r²SCAN+rVV10 on r²SCAN geometries gives cleavage on the (100) plane of TiAl [P4/mmm] (L10 structure, cut between atomic planes 1.99 Å apart, with Ti and Al outermost on both sides) (remark: not checked against measurements; r2SCAN probably overstates the clean faces' magnetism) a relaxed W_sep (1×1 cell, total for the two surfaces) of 3.78 J/m^2, an ideal work of separation W_sep to create two unrelaxed surfaces of 3.81 J/m^2 and a rigid-block cohesive strength estimated at the separation of maximum traction in r2SCAN of 23.2 GPa. r²SCAN on HSE06 geometries predicts that a C-on-Al substitution next to a missing Al atom in α-Al₂O₃ (charge +2, spin 2, about C1 symmetry, nucleus: C with 3 O at 1.28 to 1.29 Å, part of the defect, 6.86 Å from the atom with the most spin) (remark: the ground state is unsure; in a test radical the isotropic part was over 25% off the all-electron value) has an isotropic ¹³C hyperfine coupling constant of -0.02 MHz and a ¹³C anisotropic hyperfine parameter b (A∥ = a + 2b) of 0.20 MHz. PBEsol gives the band of the torsion of OH bonded to Si (one mode per cell) at the reacting site after the step Ge-O-H* + Hf(NMe2)4 → Ge-O-Hf(NMe2)3* + HNMe2 (earlier: GeCl4 binds at O-H and loses Cl as HCl, then H2O replaces the grafted group's Cl with OH, releasing HCl (three times)) on alpha-cristobalite SiO₂ (101) surface carrying 4.9 × 10¹⁴ single silanols/cm² (simulation cell of 1.6 nm²) (remark: not checked against measurements; the product may have lower forms) an IR band intensity per simulation cell (electric field along the surface normal) of 31 km/mol. RPBE at r²SCAN's lattice predicts that a Cd-on-Ga substitution next to a F-on-N substitution in wurtzite GaN [P6₃mc, hexagonal] (q = +1, point group Cs) has an interatomic distance d_F–Ga from the defect F, averaged over 3 adjacent Ga atoms of 2.137 Å. r²SCAN+rVV10 gives a short-circuited bottom SrRuO₃(001) (SrO-terminated) / tetragonal P4mm PbTiO₃(001) / top Pd(001) capacitor (17 cation planes thick, ending in TiO2, cubic perovskite SrRuO3 and fcc Pd strained to fit the film, abrupt single-domain model, polarized toward the top interface, at the interface that the polarization points away from) (remark: not checked against measurements) a number of contacts from film Ti to electrode Sr, normalized by interface area of 26.6 per nm², a length of the shortest contact between titanium in the film and strontium in the electrode of 3.36 Å, an average contact length d_avg from titanium in the film to strontium in the electrode of 3.36 Å, a number of contacts from film Pb to electrode Sr, normalized by interface area of 6.6 per nm², a length of the shortest contact between lead in the film and strontium in the electrode of 3.97 Å and an average contact length d_avg from lead in the film to strontium in the electrode of 3.97 Å. HISS gives a Cr-on-Mg substitution in MgO [Fm3̄m, cubic] (overall spin moment 3 μB when the defect charge is +1, 4 μB when it is 0) (remark: such values missed their lab check) a ΔE_rel at q = +1, initial geometry q = 0 of 1.75 eV, a S (q = +1, from the q = 0 geometry) of 24, an effective mode energy in charge state +1, one-dimensional +1/0 configuration coordinate of 68 meV, a ΔE_rel at q = 0, initial geometry q = +1 of 1.88 eV, a S (q = 0, from the q = +1 geometry) of 26 and an effective mode energy in charge state 0, one-dimensional +1/0 configuration coordinate of 67 meV. PBEsol predicts that the band of the Ga-N stretch of N bonded to two C and Ga (mixed with the motion of the slab's own bonds; skeletal bend at N bonded to two C and Ga; the lower in wavenumber of 2 such; one mode per cell) at the reacting site after the step SiMe3(NMe2) → SiMe3* + NMe2* on clean GaAs(110) (simulation cell of 1.4 nm²) (remark: not checked against measurements; the product may have lower forms; rough, from few k-points) has an in-plane IR intensity per cell (x + y) of 3.9 km/mol. HSE06 gives a Ba-on-Hf substitution next to H at an interstitial site in monoclinic HfO₂ [P2₁/c, monoclinic] (charge 0, spin 1/2, about C1 symmetry, nucleus: H with 1 O at 0.97 Å, 1 Hf at 2.37 Å and 1 Ba at 2.95 Å, part of the defect, 5.6 Å from the atom with the most spin) (remark: this charge is never the stable one) a smallest-magnitude principal value of the ¹H hyperfine tensor of -0.62 MHz, a ¹H hyperfine parameter A2 (principal values ordered by magnitude) of -0.79 MHz and a ¹H HFC Azz (principal value of largest magnitude) of 1.45 MHz. r²SCAN+rVV10 gives Ti on Sb's site in orthorhombic Sb2Se3 [Pnma] (on the 4c site with 5 Se neighbours at a mean 2.84 Å) (remark: a lower state may be missing; the spin is unsure) a number of unpaired electrons per defect of charge +1 of 0.0, a number of unpaired electrons per defect of charge 0 of 1, a number of unpaired electrons per defect of charge -1 of 0.0 and a number of unpaired electrons per defect of charge -2 of 1. r²SCAN predicts that an O atom (bonded to 2 Ga and 1 Zn; 2.36 Å from the defect) at an O vacancy (charge +2; the missing O was bonded to 2 Ga and 1 Zn; nearest metals Zn at 1.8 Å, Ga at 2.0 Å, Ga at 2.4 Å, Ga at 3.0 Å and Zn at 3.2 Å) in amorphous Ga-Zn oxide (Ga:Zn = 1:1) (remark: not checked against measurements; a learned potential made the glass; without the cell's charged background, about 0.2 eV higher per unit of positive charge; with the core hole its sign may differ) has an O 1s binding energy shift in the initial-state approximation, relative to the O mean in the pristine film of -0.03 eV and an initial-state oxygen 1s core-electron binding energy minus that of the same atom without the defect of 0.43 eV. r²SCAN with half a core hole predicts that an O atom (neighbours Zn at 1.99 Å (which has 5 O), In at 2.15 Å (6 O), In at 2.18 Å (5 O), Zn at 2.50 Å (5 O)) in amorphous InGaZnO₄ cooled from the melt at 270 K/ps (sample 2, generated by quenching, no defect introduced, smeared by 1 eV, energy axis anchored to the peak position measured for ZnO) (remark: such values missed their lab check; a learned potential made the glass) has a rising-edge energy at 0.25 Mb in the O K-edge absorption spectrum of 531.07 eV, an intensity-weighted mean energy of the O K-edge absorption (528–548 eV) of 538.20 eV, an oxygen K-edge absorption peak energy (1st of 5 peaks) of 532.9 eV, an energy position of oxygen K-edge XANES peak 2 of 5 of 534.6 eV, an O K-edge absorption peak energy (3rd of 5 peaks) of 537.7 eV and an O K-edge NEXAFS peak position (4th of 5) of 541.5 eV. r²SCAN gives C on O's site next to Mg on Zr's site in monoclinic ZrO2 [P21/c] (charge 0, at a 3-fold site of O, C1 symmetry) a C–O bond length at the defect of 1.319 Å and a total spin magnetic moment of 2 Bohr magnetons. rev-vdW-DF2 gives C diffusion along the coincidence interface of Mo(110) with two sheets of graphene (16:22 coincidence cell, 6.2° rotation, graphene strained -0.1% and -2.6%) (remark: the same calculation in r2SCAN missed its lab check; an idealized interface; some host atoms leave their sites in the lowest form) a ΔE_seg (reference: most stable solute site in bulk Mo, negative = segregation favored) of -1.75 eV. rev-vdW-DF2 predicts that the band of the scissor of CH2 bonded to C and N (mixed with the antisymmetric deformation of CH3 bonded to N; one mode per cell) at the reacting site after the step Ge-H* + Hf(NEtMe)4 → Ge-NEtMe* + HfH(NEtMe)3 on H-passivated Ge(100)-2×1 surface made up of H–Ge–Ge–H dimers (simulation cell of 1.3 nm²) (remark: the product may have lower forms) has a vibrational frequency in the harmonic approximation of 1415 cm^-1. LAK on r²SCAN geometries predicts that a Ga atom (bonded to 4 O; to 5 O without the defect; 2.30 Å from the defect) at an O vacancy with one H 3.0 Å away (charge -1; as H on metal; the missing O was bonded to 3 Ga; the metals nearest to the vacant site are Ga at 1.5 Å, Ga at 1.8 Å, Ga at 2.3 Å, Ga at 3.2 Å and Ga at 3.5 Å) in amorphous Ga2O3 (remark: such values missed their lab check; a learned potential made the glass; metals trap two of the electrons) has a ⁷¹Ga C_Q of 40.0 MHz. rev-vdW-DF2 gives SiH₃SiH₂SiH₂ on the Co/Si-terminated (100) surface of CoSi at an initial CH₂CHCH₂ coverage of 3.4 nm⁻² (A = 1.17 nm²) (remark: the layer rearranges into a higher form than its reference, and a lower one may exist) a nearest surface Co distance from adsorbate Si of 2.25 Å, a shortest Si_ads–Si_surf distance of 2.45 Å, a nearest surface Co distance from adsorbate H of 1.52 Å, a longest silicon-hydrogen bond length in the adsorbate of 1.79 Å and a longest intra-adsorbate Si-Si bond length of 2.54 Å.